First-principles data

- CuMg2O3 (P4/nmm, No. 129): r2SCAN+U+rVV10 bulk elastic modulus 170 GPa
- MgIn2SiN4 (Pmn2_1, No. 31): hybrid DFT (HSE06) calculated E_g (direct) 2.88 eV, calculated band gap including spin-orbit coupling 2.67 eV, volumetric mass density 5.45 g/cc, energy above the lowest-energy combination of other phases 65 meV atom⁻¹
- Cu3GaAl8O15 (P1, No. 1): DFT (r2SCAN) energy separation to the next conduction band at the CBM 1.25 eV, minimum energy spacing between the highest and second-highest valence bands near the band edge 0.00 eV, effective hole mass m_h* along the direction of smallest mass 2.29 m0, absolute VBM offset between spin channels 0.00 eV, energy separation between the highest and second-highest valence bands at the VBM k-point 0.01 eV
- ordered GaGe0.5Si0.5Te (R3m, No. 160): hybrid DFT (HSE06) calculated band gap E_g 1.1 eV
- OsPd11Au4Sn16 (P-3m1, No. 164): DFT (r2SCAN) V/N 21 A^3/atom
- Gd2Th2UO10 (Immm): DFT (r2SCAN) calculated band gap E_g 1.8 eV
- Ta2ReOs4GeB2 (P4/mbm, No. 127): DFT (r2SCAN) volumetric mass density 17.84 g/cc, energy of cohesion 7.60 eV per atom, Fermi-level density of states 0.401 per eV per atom
- TlAgW2O8 (P2/c): hybrid DFT (HSE06) calculated E_g (direct) 3.06 eV, volumetric mass density 8.50 g/cc
- CaZrN2 (C2/c): DFT (r2SCAN) bulk elastic modulus 167 GPa
- beta-triboron silicide(110) surface: DFT (r2SCAN) E_vac − E_VBM 5.0 eV
- beryllium monoxide (P6_3/mmc, No. 194): r2SCAN+rVV10 volumetric mass density 2.57 g/cc, energy of cohesion 6.24 eV per atom [experiment: BeO (P63mc): density 3.025 g/cm³ (given as relative density), cohesive energy 6.12 eV per atom (heats of formation)]
- Ni9Pd2B10 (C2/m): DFT-PBEsol shear elastic modulus 101 GPa, modulus of elasticity in tension 270 GPa
- titanium(IV) oxide (Pbcn, No. 60): DFT (r2SCAN) (remark: or more) effective hole mass m_h* along the direction of largest mass 50 m0 [experiment: TiO2 (anatase, I41/amd): hole mass 0.8 m_e]
- ScIn3O6 (R-3): r2SCANh calculated band gap E_g 3.4 eV
- Mg8FeMo15O32 (R-3m, No. 166): r2SCAN+U shear elastic modulus 47 GPa, modulus of elasticity in tension 127 GPa
- CsCo20As6 (P-3m1): DFT (r2SCAN) ΔH_f 0.0 eV per atom